Relaxed structures from a DFT study of Y on Al's site at the threading edge (a-type) dislocation in AlN (P63mc)

They can include metastable forms and reference structures, such as a clean host or a free molecule. Learned potentials proposed many of the starting structures, and made any amorphous part.

The defect in the dipole's cell (Al339N340Y, charge +1, net moment 0.2 μB), relaxed in r2SCAN:
680
Lattice="26.4386 0 -0.0002 1.6211 26.9622 -0.0001 0 0 9.9566" pbc="T T T"
Al 23.442 19.042 0.007
Al 20.939 19.054 0.003
N 8.981 9.063 1.828
N 22.188 16.197 1.841
N 20.861 19.023 1.846
N 23.513 19.018 1.85
N 18.92 0.196 1.898
N 22.19 0.17 1.897
N 25.501 0.285 1.895
N 2.381 0.435 1.896
N 15.606 0.361 1.897
N 12.289 0.549 1.899
N 5.701 0.597 1.898
N 8.994 0.657 1.9
N 20.569 2.828 1.893
N 23.809 2.843 1.894
N 17.324 2.9 1.896
N 0.65 2.951 1.895
N 3.965 3.112 1.898
N 14.027 3.067 1.899
N 7.325 3.308 1.902
N 10.676 3.285 1.902
N 19.006 5.518 1.891
N 22.189 5.485 1.889
N 25.382 5.532 1.892
N 15.8 5.631 1.898
N 2.174 5.66 1.897
N 12.522 5.843 1.907
N 5.471 5.875 1.907
N 8.98 6.256 1.932
N 20.656 8.185 1.881
N 23.726 8.188 1.882
N 17.608 8.278 1.883
N 26.783 8.287 1.882
N 3.344 8.477 1.879
N 14.616 8.458 1.881
N 11.742 8.735 1.859
N 6.213 8.764 1.856
N 19.205 10.945 1.874
N 22.19 10.878 1.873
N 25.178 10.945 1.874
N 1.685 11.137 1.877
N 16.264 11.131 1.878
N 4.588 11.386 1.872
N 13.363 11.371 1.873
N 7.485 11.629 1.86
N 10.475 11.621 1.861
N 20.711 13.593 1.865
N 23.667 13.589 1.864
N 17.798 13.8 1.874
N 26.583 13.795 1.873
N 3.052 14.04 1.876
N 14.893 14.038 1.877
N 5.982 14.247 1.871
N 11.97 14.243 1.872
N 8.978 14.316 1.87
N 19.311 16.438 1.869
N 25.065 16.425 1.867
N 1.515 16.7 1.878
N 16.424 16.71 1.879
N 4.462 16.891 1.876
N 13.482 16.894 1.877
N 7.464 16.989 1.875
N 10.486 16.99 1.876
N 26.315 19.349 1.875
N 18.053 19.368 1.877
N 2.85 19.522 1.879
N 15.085 19.54 1.88
N 5.896 19.636 1.881
N 12.048 19.646 1.881
N 8.974 19.679 1.881
N 20.133 21.946 1.865
N 24.217 21.929 1.863
N 16.956 22.102 1.895
N 27.398 22.064 1.893
N 4.181 22.219 1.89
N 7.382 22.311 1.889
N 10.567 22.324 1.889
N 13.753 22.253 1.891
N 22.171 24.417 1.908
N 18.791 24.634 1.897
N 25.554 24.593 1.896
N 2.426 24.736 1.894
N 15.49 24.805 1.896
N 5.717 24.885 1.894
N 12.223 24.937 1.895
N 8.977 24.964 1.894
Y 22.178 20.88 2.288
Al 22.185 17.916 2.449
Al 18.937 2.009 2.473
Al 22.188 1.982 2.472
Al 25.47 2.078 2.474
Al 2.336 2.226 2.476
Al 15.646 2.159 2.475
Al 5.67 2.398 2.476
Al 12.323 2.353 2.476
Al 8.996 2.469 2.477
Al 20.59 4.627 2.475
Al 23.793 4.642 2.475
Al 0.583 4.741 2.478
Al 17.383 4.7 2.477
Al 3.855 4.897 2.481
Al 14.129 4.857 2.481
Al 7.218 5.096 2.5
Al 10.793 5.068 2.506
Al 19.103 7.314 2.479
Al 22.191 7.28 2.478
Al 25.284 7.326 2.479
Al 1.914 7.449 2.482
Al 16.047 7.426 2.482
Al 4.907 7.636 2.482
Al 13.056 7.611 2.483
Al 7.721 7.928 2.486
Al 10.224 7.906 2.484
Al 20.68 9.974 2.477
Al 23.702 9.976 2.477
Al 17.681 10.073 2.479
Al 26.706 10.08 2.478
Al 3.219 10.276 2.478
Al 14.735 10.261 2.478
Al 6.116 10.541 2.476
Al 11.836 10.52 2.476
Al 8.977 10.766 2.478
Al 19.203 12.726 2.476
Al 22.189 12.653 2.474
Al 25.177 12.725 2.476
Al 1.669 12.932 2.476
Al 16.277 12.929 2.476
Al 4.578 13.176 2.476
Al 13.37 13.164 2.476
Al 7.495 13.382 2.479
Al 10.457 13.377 2.479
Al 23.68 15.346 2.473
Al 20.693 15.351 2.473
Al 17.793 15.587 2.475
Al 26.584 15.58 2.475
Al 3.046 15.834 2.476
Al 14.897 15.834 2.476
Al 5.988 16.022 2.477
Al 11.96 16.02 2.477
Al 8.975 16.088 2.477
Al 19.375 18.214 2.473
Al 24.995 18.196 2.472
Al 1.423 18.493 2.475
Al 16.509 18.505 2.476
Al 4.405 18.675 2.475
Al 13.535 18.68 2.476
Al 7.446 18.771 2.475
Al 10.502 18.772 2.475
Al 18.513 21.131 2.45
Al 25.834 21.107 2.45
Al 2.619 21.298 2.468
Al 15.307 21.319 2.469
Al 5.807 21.419 2.471
Al 12.138 21.431 2.472
Al 8.976 21.464 2.472
Al 20.392 23.701 2.454
Al 23.949 23.681 2.455
Al 27.253 23.849 2.466
Al 17.093 23.893 2.466
Al 4.107 24.004 2.471
Al 13.824 24.043 2.471
Al 7.362 24.1 2.472
Al 10.591 24.114 2.473
Al 22.172 26.272 2.466
Al 18.847 26.427 2.471
Al 25.496 26.381 2.472
Al 2.375 26.525 2.472
Al 15.533 26.604 2.472
Al 5.69 26.678 2.473
Al 12.242 26.737 2.473
Al 8.977 26.763 2.473
N 7.699 7.844 4.343
N 10.249 7.827 4.344
N 8.977 10.733 4.335
N 23.686 15.331 4.35
N 22.184 17.896 4.304
N 24.984 18.188 4.349
N 18.933 2.029 4.384
N 22.19 2.002 4.383
N 25.469 2.098 4.384
N 15.644 2.181 4.387
N 2.338 2.255 4.386
N 5.677 2.429 4.391
N 12.315 2.383 4.392
N 8.996 2.496 4.393
N 20.591 4.64 4.379
N 17.383 4.714 4.382
N 23.793 4.656 4.379
N 0.581 4.759 4.381
N 3.855 4.921 4.388
N 14.128 4.878 4.388
N 7.241 5.135 4.397
N 10.759 5.113 4.397
N 19.106 7.312 4.371
N 22.191 7.281 4.371
N 25.282 7.327 4.371
N 1.905 7.442 4.369
N 16.055 7.417 4.37
N 4.887 7.612 4.363
N 13.075 7.586 4.365
N 20.677 9.966 4.365
N 23.705 9.969 4.365
N 17.674 10.058 4.367
N 26.713 10.066 4.366
N 14.726 10.238 4.367
N 3.226 10.255 4.366
N 6.122 10.511 4.356
N 11.829 10.489 4.358
N 22.188 12.642 4.359
N 19.191 12.71 4.361
N 25.188 12.71 4.361
N 1.683 12.912 4.365
N 16.263 12.908 4.366
N 13.355 13.14 4.364
N 4.592 13.153 4.363
N 7.503 13.36 4.354
N 10.449 13.354 4.354
N 20.686 15.336 4.35
N 17.787 15.574 4.364
N 26.591 15.566 4.362
N 3.054 15.815 4.366
N 14.888 15.813 4.367
N 5.994 16.008 4.363
N 11.953 16.004 4.364
N 8.975 16.075 4.362
N 19.39 18.21 4.352
N 1.411 18.48 4.368
N 16.522 18.491 4.369
N 4.4 18.669 4.371
N 13.541 18.672 4.371
N 7.445 18.768 4.37
N 10.504 18.769 4.37
N 18.573 21.122 4.398
N 25.769 21.096 4.4
N 2.594 21.305 4.386
N 15.331 21.324 4.386
N 5.799 21.429 4.38
N 12.146 21.438 4.38
N 8.977 21.473 4.378
N 20.455 23.69 4.383
N 23.877 23.666 4.383
N 17.107 23.908 4.386
N 27.236 23.867 4.385
N 4.102 24.027 4.384
N 7.363 24.12 4.382
N 10.593 24.132 4.382
N 13.829 24.061 4.384
N 22.17 26.299 4.385
N 18.854 26.437 4.389
N 25.485 26.389 4.388
N 2.374 26.552 4.385
N 15.531 26.628 4.388
N 5.694 26.707 4.386
N 8.979 26.788 4.386
N 12.241 26.761 4.387
N 22.207 20.725 4.788
Al 12.537 5.845 4.944
Al 5.451 5.877 4.942
Al 8.978 6.287 4.866
Al 18.917 0.226 4.96
Al 22.193 0.201 4.96
Al 25.499 0.305 4.963
Al 15.606 0.381 4.963
Al 2.381 0.463 4.963
Al 5.702 0.619 4.962
Al 12.287 0.57 4.961
Al 8.993 0.673 4.961
Al 20.57 2.848 4.962
Al 17.324 2.922 4.961
Al 23.811 2.867 4.961
Al 0.647 2.973 4.962
Al 3.961 3.135 4.96
Al 14.028 3.087 4.96
Al 7.324 3.328 4.955
Al 10.674 3.307 4.955
Al 19.012 5.528 4.961
Al 22.19 5.497 4.961
Al 25.377 5.544 4.96
Al 15.813 5.64 4.958
Al 2.159 5.67 4.957
Al 20.658 8.184 4.964
Al 23.725 8.188 4.964
Al 17.613 8.272 4.965
Al 26.778 8.283 4.964
Al 14.625 8.445 4.966
Al 3.334 8.466 4.965
Al 6.214 8.74 4.96
Al 11.742 8.712 4.96
Al 8.979 9.016 4.955
Al 19.2 10.934 4.966
Al 22.19 10.87 4.966
Al 25.183 10.935 4.966
Al 1.692 11.121 4.965
Al 16.256 11.114 4.966
Al 4.597 11.367 4.964
Al 13.354 11.351 4.965
Al 7.493 11.606 4.965
Al 10.464 11.598 4.965
Al 20.705 13.58 4.967
Al 23.672 13.577 4.967
Al 17.787 13.783 4.966
Al 26.595 13.778 4.966
Al 3.066 14.02 4.965
Al 14.879 14.016 4.965
Al 5.994 14.23 4.966
Al 11.957 14.225 4.966
Al 8.977 14.303 4.965
Al 22.188 16.191 4.965
Al 19.314 16.425 4.968
Al 25.063 16.411 4.968
Al 1.521 16.68 4.967
Al 16.418 16.688 4.967
Al 4.468 16.876 4.968
Al 13.476 16.878 4.968
Al 7.466 16.981 4.967
Al 10.483 16.981 4.967
Al 20.917 18.996 4.988
Al 23.464 18.985 4.984
Al 18.079 19.341 4.975
Al 26.288 19.322 4.975
Al 2.836 19.513 4.972
Al 15.098 19.528 4.972
Al 5.892 19.635 4.968
Al 12.053 19.643 4.969
Al 8.974 19.679 4.967
Al 20.237 21.934 5.029
Al 24.075 21.898 5.02
Al 16.985 22.114 4.973
Al 27.364 22.078 4.972
Al 4.171 22.233 4.967
Al 7.38 22.323 4.965
Al 10.57 22.334 4.965
Al 13.763 22.263 4.967
Al 22.171 24.482 4.956
Al 18.804 24.635 4.967
Al 25.535 24.59 4.967
Al 2.421 24.758 4.965
Al 15.492 24.824 4.964
Al 5.717 24.906 4.964
Al 8.977 24.981 4.963
Al 12.223 24.953 4.963
N 11.743 8.735 6.837
N 6.213 8.764 6.835
N 8.981 9.063 6.807
N 7.484 11.629 6.838
N 10.475 11.621 6.839
N 20.715 13.606 6.844
N 23.664 13.602 6.843
N 5.981 14.247 6.849
N 8.978 14.316 6.848
N 22.188 16.237 6.823
N 25.052 16.45 6.847
N 19.326 16.466 6.848
N 20.896 19.113 6.825
N 23.486 19.096 6.823
N 18.92 0.199 6.876
N 22.189 0.173 6.875
N 15.614 0.35 6.877
N 25.493 0.272 6.875
N 2.377 0.431 6.874
N 12.292 0.546 6.878
N 5.7 0.596 6.876
N 8.995 0.656 6.879
N 20.569 2.828 6.872
N 23.809 2.844 6.872
N 0.647 2.947 6.874
N 17.324 2.901 6.874
N 3.964 3.111 6.876
N 14.029 3.064 6.877
N 7.325 3.307 6.881
N 10.677 3.283 6.881
N 19.006 5.519 6.87
N 22.189 5.485 6.868
N 25.382 5.532 6.87
N 15.801 5.632 6.876
N 2.172 5.659 6.876
N 12.523 5.842 6.885
N 5.47 5.874 6.886
N 8.98 6.256 6.91
N 20.657 8.187 6.86
N 23.726 8.189 6.86
N 17.609 8.28 6.861
N 26.782 8.288 6.861
N 3.343 8.478 6.858
N 14.617 8.459 6.859
N 19.207 10.95 6.853
N 22.19 10.882 6.851
N 25.176 10.95 6.853
N 1.683 11.14 6.856
N 16.266 11.135 6.856
N 4.588 11.387 6.85
N 13.364 11.371 6.852
N 17.803 13.81 6.854
N 26.579 13.804 6.853
N 3.051 14.042 6.854
N 14.895 14.039 6.855
N 11.971 14.243 6.85
N 1.511 16.703 6.855
N 16.428 16.712 6.856
N 4.46 16.891 6.855
N 13.485 16.895 6.855
N 7.463 16.989 6.854
N 10.487 16.991 6.854
N 26.307 19.347 6.852
N 18.063 19.368 6.853
N 2.843 19.521 6.858
N 15.092 19.539 6.859
N 5.894 19.635 6.859
N 12.051 19.646 6.86
N 8.975 19.679 6.86
Al 22.202 20.659 6.905
N 24.004 21.843 6.891
N 20.33 21.866 6.887
N 16.998 22.094 6.876
N 27.356 22.056 6.874
N 4.17 22.216 6.869
N 7.379 22.31 6.867
N 10.57 22.323 6.868
N 13.764 22.25 6.87
N 22.17 24.452 6.874
N 18.824 24.596 6.879
N 25.517 24.55 6.878
N 2.415 24.727 6.874
N 15.5 24.798 6.875
N 5.714 24.882 6.872
N 12.226 24.935 6.874
N 8.977 24.963 6.873
Al 22.187 17.966 7.45
Al 24.968 18.23 7.45
Al 19.407 18.252 7.449
Al 18.574 21.112 7.433
Al 25.774 21.085 7.431
Al 2.6 21.296 7.445
Al 15.326 21.317 7.446
Al 5.802 21.418 7.449
Al 12.143 21.43 7.45
Al 23.867 23.643 7.445
Al 20.469 23.664 7.444
Al 27.235 23.84 7.448
Al 17.11 23.885 7.448
Al 4.102 24.002 7.45
Al 22.172 26.281 7.448
Al 18.86 26.407 7.448
Al 25.482 26.359 7.448
Al 18.935 2.01 7.452
Al 22.19 1.982 7.451
Al 25.466 2.071 7.452
Al 2.334 2.223 7.454
Al 15.65 2.153 7.453
Al 5.669 2.397 7.455
Al 12.325 2.351 7.455
Al 8.996 2.468 7.455
Al 20.59 4.627 7.454
Al 23.793 4.641 7.454
Al 0.582 4.739 7.456
Al 17.382 4.7 7.455
Al 3.855 4.896 7.46
Al 14.131 4.856 7.459
Al 7.218 5.096 7.478
Al 10.794 5.067 7.484
Al 19.104 7.315 7.457
Al 22.191 7.281 7.456
Al 25.284 7.327 7.457
Al 1.913 7.449 7.46
Al 16.047 7.426 7.46
Al 4.907 7.636 7.46
Al 13.056 7.611 7.461
Al 7.721 7.928 7.464
Al 10.224 7.906 7.462
Al 20.68 9.977 7.456
Al 23.702 9.979 7.456
Al 17.683 10.075 7.457
Al 26.704 10.082 7.457
Al 3.217 10.278 7.456
Al 14.736 10.262 7.457
Al 6.116 10.542 7.454
Al 11.836 10.52 7.454
Al 8.978 10.767 7.456
Al 19.207 12.733 7.455
Al 22.189 12.659 7.453
Al 25.173 12.731 7.454
Al 1.665 12.937 7.454
Al 16.281 12.934 7.454
Al 4.577 13.177 7.454
Al 13.372 13.165 7.454
Al 7.495 13.383 7.457
Al 10.458 13.377 7.457
Al 20.701 15.368 7.452
Al 23.673 15.362 7.452
Al 17.805 15.602 7.454
Al 26.574 15.593 7.454
Al 3.042 15.835 7.454
Al 14.901 15.835 7.454
Al 5.986 16.023 7.456
Al 11.962 16.02 7.456
Al 8.975 16.088 7.456
Al 1.413 18.495 7.455
Al 16.522 18.507 7.455
Al 4.4 18.676 7.454
Al 13.541 18.681 7.454
Al 7.445 18.771 7.453
Al 10.504 18.773 7.454
Al 8.976 21.464 7.45
Al 13.829 24.041 7.45
Al 7.361 24.099 7.451
Al 10.592 24.114 7.451
Al 2.37 26.519 7.451
Al 15.537 26.599 7.451
Al 5.689 26.676 7.451
Al 12.243 26.736 7.452
Al 8.977 26.762 7.452
N 19.106 7.313 9.349
N 22.191 7.282 9.349
N 25.282 7.327 9.349
N 1.904 7.442 9.347
N 16.055 7.417 9.348
N 4.887 7.612 9.341
N 13.075 7.587 9.343
N 7.699 7.844 9.322
N 10.249 7.827 9.323
N 20.677 9.967 9.343
N 23.704 9.97 9.343
N 17.674 10.058 9.344
N 26.712 10.067 9.344
N 14.727 10.239 9.345
N 3.226 10.255 9.344
N 6.122 10.511 9.334
N 11.829 10.489 9.336
N 8.977 10.733 9.313
N 22.188 12.644 9.337
N 19.193 12.712 9.339
N 25.187 12.712 9.338
N 1.681 12.915 9.343
N 16.265 12.911 9.344
N 13.356 13.14 9.343
N 4.592 13.153 9.341
N 7.503 13.361 9.332
N 10.449 13.354 9.333
N 20.688 15.34 9.327
N 23.684 15.335 9.326
N 17.794 15.581 9.341
N 26.585 15.573 9.339
N 3.052 15.816 9.345
N 14.89 15.814 9.345
N 5.994 16.008 9.341
N 11.954 16.004 9.342
N 8.975 16.076 9.34
N 22.185 17.908 9.292
N 19.409 18.228 9.324
N 24.963 18.207 9.324
N 1.405 18.48 9.348
N 16.528 18.492 9.349
N 4.398 18.669 9.349
N 13.543 18.672 9.349
N 7.445 18.768 9.348
N 10.504 18.769 9.348
N 18.933 2.029 9.363
N 22.191 2.002 9.362
N 25.469 2.098 9.361
N 15.644 2.18 9.364
N 2.338 2.255 9.364
N 5.677 2.429 9.369
N 12.315 2.383 9.37
N 8.996 2.496 9.371
N 20.591 4.64 9.357
N 17.383 4.714 9.36
N 23.793 4.657 9.357
N 0.581 4.759 9.359
N 3.855 4.922 9.366
N 14.128 4.878 9.366
N 7.241 5.135 9.375
N 10.76 5.113 9.375
N 18.578 21.116 9.358
N 25.766 21.091 9.356
N 2.591 21.305 9.36
N 15.334 21.324 9.361
N 5.798 21.429 9.357
N 12.147 21.438 9.357
N 8.977 21.473 9.356
N 20.462 23.699 9.363
N 23.871 23.678 9.363
N 17.109 23.908 9.365
N 27.234 23.866 9.364
N 4.102 24.026 9.362
N 7.363 24.12 9.36
N 10.593 24.132 9.36
N 13.829 24.061 9.362
N 22.17 26.299 9.37
N 18.854 26.436 9.363
N 25.485 26.389 9.361
N 2.373 26.551 9.363
N 15.531 26.628 9.365
N 5.693 26.707 9.364
N 8.979 26.788 9.365
N 12.241 26.761 9.365
N 22.194 20.736 9.694
Al 8.978 6.287 9.844
Al 18.915 0.225 9.938
Al 22.194 0.199 9.938
Al 25.499 0.305 9.939
Al 15.607 0.38 9.939
Al 2.381 0.463 9.941
Al 5.702 0.619 9.939
Al 12.287 0.57 9.939
Al 8.993 0.673 9.939
Al 20.57 2.848 9.939
Al 17.324 2.922 9.939
Al 23.812 2.866 9.939
Al 0.647 2.974 9.939
Al 3.961 3.135 9.938
Al 14.029 3.087 9.938
Al 7.324 3.328 9.933
Al 10.674 3.307 9.933
Al 19.012 5.528 9.939
Al 22.19 5.497 9.939
Al 25.377 5.545 9.938
Al 15.813 5.64 9.936
Al 2.159 5.67 9.935
Al 12.537 5.845 9.922
Al 5.451 5.877 9.92
Al 20.658 8.185 9.942
Al 23.725 8.188 9.942
Al 17.613 8.273 9.943
Al 26.778 8.283 9.942
Al 14.625 8.446 9.944
Al 3.334 8.466 9.943
Al 6.213 8.74 9.938
Al 11.743 8.712 9.938
Al 8.979 9.016 9.933
Al 19.2 10.935 9.944
Al 22.19 10.871 9.944
Al 25.183 10.936 9.944
Al 1.691 11.122 9.943
Al 16.257 11.116 9.943
Al 4.597 11.367 9.943
Al 13.354 11.351 9.943
Al 7.493 11.606 9.943
Al 10.464 11.598 9.943
Al 20.706 13.584 9.945
Al 23.672 13.58 9.944
Al 17.789 13.787 9.942
Al 26.592 13.783 9.942
Al 3.065 14.021 9.943
Al 14.88 14.016 9.943
Al 5.994 14.23 9.944
Al 11.957 14.225 9.944
Al 8.977 14.304 9.943
Al 22.188 16.2 9.94
Al 19.322 16.439 9.943
Al 25.055 16.425 9.943
Al 1.518 16.681 9.945
Al 16.421 16.689 9.946
Al 4.467 16.877 9.946
Al 13.477 16.879 9.946
Al 7.466 16.981 9.945
Al 10.483 16.982 9.945
Al 18.089 19.343 9.95
Al 26.279 19.325 9.948
Al 2.833 19.514 9.948
Al 15.101 19.529 9.948
Al 5.891 19.635 9.946
Al 12.054 19.643 9.946
Al 8.974 19.679 9.945
Al 20.273 21.913 9.948
Al 24.051 21.885 9.942
Al 16.991 22.111 9.944
Al 27.359 22.076 9.944
Al 4.17 22.232 9.943
Al 7.38 22.323 9.943
Al 10.57 22.334 9.943
Al 13.764 22.262 9.943
Al 22.171 24.476 9.938
Al 18.809 24.632 9.939
Al 25.531 24.589 9.939
Al 2.421 24.758 9.942
Al 15.493 24.823 9.941
Al 5.717 24.906 9.942
Al 8.977 24.981 9.941
Al 12.223 24.953 9.941
